HSE06 (partly with r²SCAN force constants) + T-matrix and Boltzmann transport predicts that the point defect Be$_{\mathrm{C}}$ in zinc-blende carborundum (charge state +4, off-site Be (interstitial–vacancy-like), free-carrier scattering neglected, defect concentration 1×10²⁰ cm⁻³) (remark: the same calculation in r2SCAN missed its lab check on dopants that give free carriers; may not be converged in the phonon mesh; from a small supercell, whose images affect the defect strongly) has a lattice thermal conductivity at room temperature with defect scattering from the mass difference only of 537 W/mK.